Simulation summary

At the GGA-PBEsol level, NaMg4PAs2 (space group P4/mmm, No. 123) (remark: doubtful: two programs disagree under PBEsol) shows a frequency of the lowest Γ-point optical mode (negative values denote imaginary frequencies) of -26.32 1/cm. At the GGA-PBEsol level, YScV2O8 (space group I-4, No. 82) (biaxial ε∥ = -1.5%, (001) plane) shows a theoretical E_gap of 2.5 eV.